Simulation summary

Calculations on a surface Hf atom (bonded to 3 O and 3 F, and to O of the adsorbate; 2.7 Å below the adsorbate-free surface's top heavy atom) beside intact adsorbed H2O on amorphous HfO2 with 6.7 F per nm² (coverage 0.84 per nm²) with r2SCAN+rVV10 (remark: one small patch, and a learned potential made the glass; the surface is metastable, as it has a lower form; a bond of the surface opens) yield a shortest bond length Hf-O of 1.97 Å, a longest bond length Hf-O of 2.03 Å, a shortest bond length Hf-F of 2.20 Å, a longest bond length Hf-F of 2.24 Å and a bond length Hf-O (to the adsorbate) of 2.25 Å.